Simulation summary

r²SCAN gives a single Br atom inserted into amorphous Ru50Ta50 (mean over cells, at the most stable site) (remark: a most stable site has a host atom moved to another place, and a lower one may have been missed; a learned potential made the glass) a distance from Br to the nearest host atom of 2.47 Å and a coordination number of Br of 7.